Computed values

a-SiO2 with a surface OH coverage of 4.1 per nm², MoO2Cl2 adsorbed on a full inhibitor layer of bis(dimethylamino)dimethylsilane (bound by SiMe2(NMe2)2 + H* → SiC4H12N* + C2H7N; 2.1 per nm²), less one molecule per cell,, in-plane cell area 1.45 nm² | optB88-vdW//r2SCAN+rVV10 (remark: not checked against measurements; a better pose may have been missed; one patch of a glass that a learned potential made; the reference layer relaxed to a lower form; the slab has a lower form) | ΔE_ads for the molecularly adsorbed state (negative = stable) -0.70 eV
gas-phase dissociation YHEt2 → YEt2 + H | B2GP-PLYP-D3(BJ)//ωB97X-D3(BJ) (remark: not checked against measurements) | bond dissociation energy (BDE) at 0 K 3.06 eV
the aqueous cleavage of the Si-O bond of Si(OH)3-OSiF3 (a cluster model of SiO2) by water, 3 further explicit waters, in pure water, associative path | PBE0-D3(BJ)/SMD//B3LYP-D4 (remark: this method missed its lab check) | ΔG of the reactant complex vs. separated reactants (25 °C) 3.3 kJ/mol | first transition-state free energy referenced to the reactants at infinite separation (silicon–oxygen bond formation, 25 °C) 44.3 kJ/mol | free-energy difference at 25 °C (first intermediate, an adduct, minus separated reactants) 31.6 kJ/mol | G(INT2, adduct) − G(separated reactants) at 25 °C 48.9 kJ/mol | ΔG‡ for Si-O bond cleavage via TS3 measured from the separated reactants at 25 °C 73.1 kJ/mol | G(product complex) − G(separated reactants) at 25 °C 16.2 kJ/mol
amorphous Si40O70 (SiOₓ, x = 1.75), reaction Si-Si + H2O → Si-OH + H-Si of one molecule with one Si-Si bond, at one 2.32 Å bond picked for a low transition state and as typical, with the attacked Si bonded to 3 O and 1 Si, and the leaving Si to 3 O and 1 Si at angles of 103°, 111° and 119° to the bond | rev-vdW-DF2 on r2SCAN+rVV10 geometries (remark: not checked against measurements; the glass is a bond-switching model) | energy of the pre-reaction complex relative to the gas-phase molecule and the bare glass -0.43 eV
bare C54-TiSi2(001), C atom (in C6H7; bonded to H and 2 C, and to Ti of the surface; one of 4 alike) of reacted Pt(MeCp)Me3 (split into C3H9Pt (on Si and Ti) and C6H7 (on Ti)), coverage 0.64 per nm² | r2SCAN+rVV10 (remark: the thin slab distorts; the surface is metastable, as it has a lower form; other products may be lower) | r(C-H) 1.08 Å | d(C–C) 1.41 Å | C–Ti(surf) bond length 2.40 Å | vertical position with respect to the top non-H surface atom prior to adsorption 2.5 Å
vacuum-separated Hf0.5Zr0.5O2 (011) slab containing 8 cation planes and constructed from the non-centrosymmetric orthorhombic structure (space group Pca2_1), 1×2 slab, polar along c, layer-by-layer Hf/Zr ordering, each 75 Å² cell carrying 1 added OH⁻ on its positive face and as many H⁺ on its negative face | r2SCAN+rVV10 (remark: not checked against measurements) | layer-resolved ECoN, cation layer 7 from the positive (P+) polar surface 6.1 | layer-resolved ECoN, cation layer 8 from the positive (P+) polar surface 5.2
diamond cubic Si (space group Fd-3m), Co on Si's site, net spin 1 μB at charge 0 and 2 μB at charge -1 | r²SCAN (remark: may be a broken-symmetry spin state; the carrier changes its orbital on the way; such barriers missed their lab check, and real ones can be far lower) | Marcus-theory energy barrier to electron capture, initial charge 0 0.11 eV
wurtzite-phase AlN, (0001)-oriented film, 0% biaxial strain | DFT-LDA (remark: not checked against measurements) | a 3.088 Å | c-axis lattice parameter 4.944 Å
surface reaction Ir(CF3C(O)CC(CF3)O)(CO)2* = Ir(CO)2* + CF3C(O)CC(CF3)O* at Ir(111) | r2SCAN+rVV10//rev-vdW-DF2 (remark: the same calculation in rev-vdW-DF2 missed its lab check; the barrier may be far too high, as the path may not begin at the reactant's lowest pose) | E_a from the adsorbed reactant 0.53 eV
gas-phase reaction ZnCl(NHtBu) → ZnCl(NH2) + Me2C=CH2 | transition-state theory on CCSD(T)//PBE0-D3(BJ) (remark: not checked against measurements) | common logarithm of the unimolecular rate coefficient in the high-pressure limit (s⁻¹), 200 °C -17.9 | common logarithm of the unimolecular rate coefficient in the high-pressure limit (s⁻¹), 300 °C -12.4 | common logarithm of the unimolecular rate coefficient in the high-pressure limit (s⁻¹), 400 °C -8.6
clean Cu(111), reaction Hf(NMe2)4 → Hf(NMe2)3* + NMe2* (Hf(NMe2)4 = tetrakis(dimethylamido)hafnium) at a full inhibitor layer of methanesulfonic acid (bound by MeSO3H → CH3SO3* + ½ H2; 5.4 per nm²), in-plane cell area 1.48 nm² | optB88-vdW//r2SCAN+rVV10 (remark: not checked against measurements; a lower path may exist; the inhibitors move aside, over an unknown barrier; the reference layer relaxed to a lower form) | E_TS relative to the separated reactants 0.98 eV | activation barrier from the adsorbed state 1.81 eV
amorphous InGaZnO4, Ga atom (neighbours O at 1.84, 1.85 and 1.87 Å; H at 1.59 Å; nearest metal Zn at 2.69 Å; 1.59 Å from the defect) at an O vacancy holding two H (charge 0; as two H on metals; the missing O was bonded to 1 In, 1 Ga and 1 Zn; nearest metals Ga at 1.9 Å, Zn at 2.3 Å, In at 2.5 Å, Ga at 2.8 Å and Ga at 3.1 Å) | LAK ΔSCF on r2SCAN geometries (remark: not checked against measurements; a learned potential made the glass; includes a lasting rearrangement of the glass) | Ga 2p core-level shift (CLS) from the mean Ga binding energy in the pristine film -0.11 eV
cubic Al (aluminum) (space group Fm-3m), (100) biaxial tension, equal in-plane strains, zero out-of-plane normal stress | r²SCAN | ε_⊥ at biaxial strain ε_∥ = 0.8% -0.7 % | ε_⊥ at biaxial strain ε_∥ = 2% -1.8 % | ε_⊥ at biaxial strain ε_∥ = 4% -3.6 % | ε_⊥ at biaxial strain ε_∥ = 6% -5.5 % | ε_⊥ at biaxial strain ε_∥ = 8% -7.4 % | ε_⊥ at biaxial strain ε_∥ = 9% -8.7 %
a-SiO2/a-InGaZnO4 stack, added F atom (bonded to 1 Ga at 1.90 Å and 1 In at 2.19 Å with an angle of 115°; 1.3 Å into the amorphous InGaZnO4 from the interface) at an O vacancy with added F (charge +1; 1.3 Å into the amorphous InGaZnO4 from the interface) in a stack | r2SCAN ΔSCF on HSE06 geometries (remark: atoms' shifts narrowly missed their lab check; one small model of the interface; includes a wider rearrangement of the stack) | F 1s core-level binding energy referenced to the a-InGaZnO4 VBM (calibrated against one experimental line) 683.74 eV
4H-silicon carbide (space group P63mc), Si–H complex (Si_{C}–H_{i}), 4H polytype, charge 0, spin 1/2, on the hexagonal site of C, about Cs symmetry, nucleus: Si with 1 H at 1.84 Å, 3 C at 1.87 to 1.88 Å and 1 Si at 2.18 Å, 1.84 Å from the atom with the most spin | DD-PBE0 on HSE06 geometries (remark: this charge is never the stable one) | net spin within the atom's Voronoi cell 0.099 electrons
ZnTe (space group F-43m), H migration by the interstitial mechanism, path: the lowest for long-range travel, charge -1 | HSE (remark: a rival form or path lies close; not checked against measurements) | volume of migration, defined as +∂E_m/∂p -2.7 Å³ | dE_m/dε for in-plane biaxial strain, (001) plane (ε > 0 in tension, min. over orientations) -92 meV/% | dE_m/dε for in-plane biaxial strain, (001) plane (ε > 0 in tension, max. over orientations) 57 meV/% | minimum strain derivative of the migration barrier over orientations, uniaxial stress along [110] (tensile strain positive) -118 meV/% | highest change in migration barrier per unit tensile strain over all orientations, uniaxial stress along [110] 28 meV/%
gas-phase ion-pair dissociation e⁻ + CFBrI2 → CBrI2⁺ + F⁻ + e⁻ | CCSD(T)//ωB97X-D3(BJ) (remark: not checked against measurements) | thermochemical onset at 0 K 8.47 eV
substitutional Ru on Al sites at the Σ27 (1 -4 1)/(-11 -4 5) asymmetric grain boundary (35.4°) of CsCl-type RuAl, 7.06 antisite defects per nm², lowest-energy structure found | PBEsol + Landauer transport (remark: the same calculation in r2SCAN missed its lab check on pure metals' clean boundaries; includes any change in the boundary's own structure; without spin, though a magnetic state lies lower) | solute-induced increase in specific grain boundary resistance 0.3 fΩ m²
AlCl3 adsorbate on a clean bixbyite In2O3(111) slab, undissociated, 0.56 molecules/nm² | HSE06-D3//r2SCAN+rVV10 (remark: not checked against measurements; counts from the monomer, though the vapour can be largely dimers) | E_ad (negative values indicate attraction to the surface) -3.51 eV
Al(CH3)3I* + TiI3* -> Al(CH3)2I* + Ti(CH3)I3* on Al-terminated Al3Ti (110) | harmonic transition-state theory on RPBE//rev-vdW-DF2 (remark: only an estimate, as no saddle converged) | base-10 logarithm of the per-site forward rate constant in s⁻¹ at 200 °C and unit coverages 4.4 | base-10 logarithm of the per-site forward rate constant in s⁻¹ at 300 °C and unit coverages 5.8 | base-10 logarithm of the per-site forward rate constant in s⁻¹ at 400 °C and unit coverages 6.8
the gas-phase dissociative electron attachment e⁻ + MoCpH(CO)2 → MoCpH(CO)⁻ + CO | r2SCAN-D4//ωB97X-D3(BJ) (remark: not checked against measurements; a ground state's spin is unsure) | thermochemical onset at 0 K 0.94 eV
gaseous Mo(C6H6)2 | ωB97M-V//PBE0-D3(BJ) | ground-spin-state multiplicity 1
H3O⁺-assisted cleavage of the Si–O bond by HF in water for the Si(OSiH3)(OH)F-OSiH3 cluster model of SiO2, associative reaction path, 1 M etchant as a preformed complex, 3 added explicit waters | ωB97M-V/SMD//B3LYP-D4 (remark: this method missed its lab check) | electronic energy ΔE of the prereaction complex referenced to the free reactants -41.4 kJ/mol | TS1 electronic energy relative to infinitely separated reactants (Si-F bond forming, H transferring) -24.6 kJ/mol | electronic energy of adduct IM1 with respect to the separated reactants -43.4 kJ/mol | TS2 electronic energy (H transfer, vs. free reactants) -26.9 kJ/mol | relative electronic energy of the second intermediate (adduct, separated reactants set to zero) -42.9 kJ/mol | third-step (Si–O bond scission) transition-state electronic energy relative to the reactants at infinite separation -37.6 kJ/mol
substitutional defect Zr_Mo in an unsupported 2H-MoSe2 sheet one monolayer thick | HSE (remark: such values missed their lab check) | ε(−/2−) − E_v 1.54 eV | E_c − ε(−/2−) 0.43 eV | ε(-1/-2) vs. vacuum -4.18 eV